DFT results

Calculations on a Cl atom (in Cl5W; bonded to W; Cl-W 2.31 Å) of reacted WCl6 (split into Cl5W (on O and Zr) and Cl (on Zr)) on pristine monoclinic ZrO2(-111) (coverage 0.75 per nm²) with r2SCAN ΔSCF on r2SCAN+rVV10 geometries (remark: not checked against measurements; other products may be lower) yield an initial-state part of the Cl 2p3/2 shift (relative to Cl bonded to W in gaseous WCl6) of -0.45 eV.